Compound, Case, Functional, Remark, 5th peak energy in O K-XANES (of 6 peaks) [eV], 6th peak energy in O K-XANES (of 6 peaks) [eV]
amorphous oxide with a metal composition of In:Ga:Zn = 1:1:2, "O atom (neighbours Zn at 1.89 Å (which has 4 O), Zn at 1.91 Å (4 O), In at 2.03 Å (6 O)), quenched structure 5, no defects, broadening of 1 eV, energy axis shifted so the ZnO peak matches experiment", r2SCAN with half a core hole, such values missed their lab check; a learned potential made the glass, 542.8, 545.2